Crystal & Symmetry & Case & Theory & Remark & Result & experimental value \\
\hline
Co3Ru4 & R-3m & (11-20) surface, 5.2 Å thick film & GGA-PBEsol & - & total magnetic moment per atom 0.64 μ_B/atom & - \\
O2Si & P6322 & antimony-for-silicon substitution (Sb_Si), dopant: Sb, 25% & GGA-PBEsol & - & a-axis length 5.158 Å; c-axis length 9.330 Å; mean dopant-site bond length (CN = 4) 1.989 Å; volumetric strain based on volume per atom 12.76 % & - \\
orthorhombic InS & Pnnm & (010) surface, 16.0 Å film & PW91 & doubtful: it includes the strain energy of another functional's geometry & surface energy 0.62 J/m2 & - \\
Cu3AgCl4 & P-43m & - & r²SCAN+D3(BJ) & doubtful: it includes the strain energy of another functional's geometry & alloy formation enthalpy from the F-43m parent compounds CuCl and AgCl 8.527 meV per atom & - \\
BN & P-6m2 & - & PET-MAD-S 1.6 (machine-learned potential) & doubtful: it includes the strain energy of another functional's geometry & heat of formation -1.41 eV per atom & BN (c-BN (cubic)): formation enthalpy -266.8 kJ/mol, or -1.383 eV/atom (298 K, fluorine bomb calorimetry) \\
B2 CoAl & Pm-3m & (110) surface, 8.1 Å film & GGA-PBEsol & - & average DOS within approximately ±0.2 eV of the Fermi level 0.757 states/eV per atom & - \\
chalcopyrite ZnGeAs2 & I-42d & Se substituting for As, under +3% of biaxial strain in the (001) plane, 1 in 16 & GGA-PBEsol & doubtful & substitution energy 0.06 eV & - \\
Au2Ti & I4/mmm & (001) surface, 16.9 Å thick film & DFT-LDA & - & average DOS within approximately ±0.2 eV of the Fermi level 1.056 states/eV per atom; largest on-site spin moment 0.000 Bohr magnetons & - \\
SSe3TaW & P3m1 & neutral tantalum vacancy (V_Ta), 24-atom supercell & rev-vdW-DF2 & - & mean radial shift ⟨Δr⟩ of the defect's first neighbours (negative if inward) 0.042 Å; largest displacement magnitude among host-lattice atoms 0.152 Å & - \\
GePt2Si & P21/m & (010) surface, 7.3 Å thick film & optB88-vdW & - & work function φ 4.94 eV & - \\
TiMo3S8 & P-6m2 & - & GGA-PBEsol & - & average DOS within approximately ±0.4 eV of the Fermi level 0.148 states/eV per atom & - \\
Al3GaN4 & Cm & - & r²SCAN & - & harmonic mean of the directional hole effective masses 0.683 m₀; frequency of the highest optical mode at Γ in the computed cell 732.5 1/cm & - \\
ceria (CeO2) & - & neutral cerium vacancy (V_Ce), 24-atom supercell & LAK & - & total magnetic moment per cell 4 Bohr magnetons; largest on-site spin moment 0.427 Bohr magnetons & - \\
AuBiCuSn & P3m1 & (11-20) surface, 8.7 Å thick film & r²SCAN & - & surface energy 0.62 J/m2 & - \\
Ni4W & I4/m & (110) surface, 4.0 Å thick film & GGA-PBEsol & - & average DOS within approximately ±0.2 eV of the Fermi level 1.224 states/eV per atom & - \\
PdRu3 & Pm-3m & - & r²SCAN+rVV10 & - & average volume per atom 13.7 Å³/atom & - \\